With r2SCAN+rVV10, we obtain for the (0001) surface plane of CdI2-type germanium diiodide in P3̄m1, no. 164 (I-terminated, with Ge beneath) an E_surf of 0.12 J m⁻².

Calculations on the (010) surface plane of FeCuY₂O₆ in P2₁/c, no. 14 (terminated by 2 O, with Y beneath) with r2SCAN+U yield an E_surf of 1.41 J m⁻².

With r2SCAN meta-GGA, we obtain for the (0001) surface plane of barium zinc niobate (Ba₃ZnNb₂O₉) in P3̄m1, no. 164 (terminated by half a layer of Zn, with BaO₃ beneath) an E_surf of 0.96 J m⁻².

With r2SCAN meta-GGA, we obtain for the (201̄) surface plane of GaBaN in C2/m, no. 12 (Ba-terminated, with Ga beneath) an E_surf of 0.88 J m⁻².

Calculations on the (101̄1) surface plane of Sn₆Mn₆Dy in P6/mmm, no. 191 (terminated by 2 Sn, with 3 Mn beneath) with r2SCAN meta-GGA yield an E_surf of 0.93 J m⁻².

With r2SCAN meta-GGA, we obtain for the (0001) surface plane of CuEuAs in P6₃/mmc, no. 194 (terminated by half a layer of Eu, with CuAs beneath) an E_surf of 1.13 J m⁻².

With r2SCAN meta-GGA, we obtain for the (011) surface plane of TaBa₂O₃N in Cmcm, no. 63 (TaBa2O3N-terminated, with TaBa2O3N beneath) an E_surf of 1.08 J m⁻².

With r2SCAN meta-GGA, we obtain for the (100) surface plane of calcium metaplumbate (CaPbO₃) in Pnma, no. 62 (terminated by 2 O, with CaO beneath) an E_surf of 1.13 J m⁻².

With r2SCAN meta-GGA, we obtain for the (110) surface of Mg6Sn2Ge in Immm (ending in 3 Mg over Sn2Ge) an E_surf of 0.53 J m⁻².

With r2SCAN meta-GGA, we obtain for the (111) surface plane of dichromium carbide (Cr₂C) in Pbcn, no. 60 (Cr-terminated, with Cr and Cr beneath) an E_surf of 2.31 J m⁻².

With r2SCAN meta-GGA, we obtain for the (010) surface plane of dicobalt arsenide (Co₂As) in Amm2, no. 38 (Co-terminated, with As beneath) an E_surf of 1.52 J m⁻².

Calculations on the (001) surface plane of NbTaO₅ in P2₁/c, no. 14 (terminated by 2 O, with Nb beneath) with r2SCAN meta-GGA yield an E_surf of 0.85 J m⁻².